Calculated properties

[PBE] cubic RbNiF3 (No. 221): net spin moment = 0.00 μB/atom [experiment: RbNiF3 (6H, P63/mmc): saturation moment per atom = 0.152 μB]
[r2SCAN+rVV10] NaNb3Se6 (P-62m): net spin moment = 0.00 μB/atom
[PBE] V2NiP (I-4): net spin moment = 0.00 μB/atom
[PBE] CuTe2I (P21/c): net spin moment = 0.00 μB/atom
[r2SCAN] UAuSi (No. 187): net spin moment = 0.00 μB/atom
[r2SCAN] Ni6BAs2 (No. 189): net spin moment = 0.00 μB/atom
[r2SCAN+rVV10] Cu3MoCl6 (No. 157): net spin moment = 0.30 μB/atom
[r2SCAN] La2Ni5B4 (No. 12): net spin moment = 0.00 μB/atom
[r2SCAN+rVV10] SrCuSi2O6 (No. 2): net spin moment = 0.00 μB/atom
[r2SCAN+U] CoMnF4 (P2/m): net spin moment = 0.33 μB/atom
[r2SCAN] CsNaPd3Pb4 (No. 191): net spin moment = 0.00 μB/atom
[r2SCAN+rVV10] BaCuVSe4 (No. 40): net spin moment = 0.00 μB/atom
[r2SCAN] NaNbO3 (No. 70): net spin moment = 0.00 μB/atom
[r2SCAN+U] Tl2VF6 (No. 139) (remark: the magnetic order is undecided): net spin moment = 0.11 μB/atom
[r2SCAN] Ba4Nb2O9 (No. 8): net spin moment = 0.00 μB/atom
[r2SCAN] Mn6FeAlSi2 (No. 63): net spin moment = 0.00 μB/atom
[r2SCAN+rVV10] ReClF4 (No. 8): net spin moment = 0.00 μB/atom
[HSE06] BaB2O3F2 (No. 5): net spin moment = 0.00 μB/atom
[r2SCAN+rVV10] PaBiSb (No. 129): net spin moment = 0.00 μB/atom
[r2SCAN+D4] SeBr3Cl (I-43m): net spin moment = 0.00 μB/atom
[r2SCAN] Dy2CoTcO6 (No. 11) (remark: 4f moments left out): net spin moment = 0.00 μB/atom
[r2SCAN] CsK4AuSn4 (No. 82): net spin moment = 0.00 μB/atom
[r2SCAN] NdFeCuGe2 (No. 119) (remark: 4f moments left out): net spin moment = 0.00 μB/atom
[r2SCAN] Ta4Mn2Zn13 (No. 99) (remark: the magnetic order is undecided): net spin moment = 0.00 μB/atom